Simulation summary

amorphous InGaZnO4 of low density (5.24 g/cm³), O atom (bonded to 1 In and 2 Zn; 3.86 Å from the defect) at an O vacancy holding one H (charge +1; as H on metal; the missing O was bonded to 1 In, 1 Ga and 1 Zn; nearest metals In at 2.1 Å, Zn at 2.4 Å, Ga at 3.3 Å, In at 3.5 Å and Zn at 3.7 Å)
functional: r²SCAN
remark: not checked against measurements; a learned potential made the glass; includes a lasting rearrangement of the glass; without the cell's charged background, about 0.2 eV higher per unit of positive charge; with the core hole its sign may differ
initial-state O 1s binding-energy shift (relative to its element's mean in the defect-free film): -0.62 eV
initial-state O 1s binding-energy shift (relative to the same atom without the defect): -0.05 eV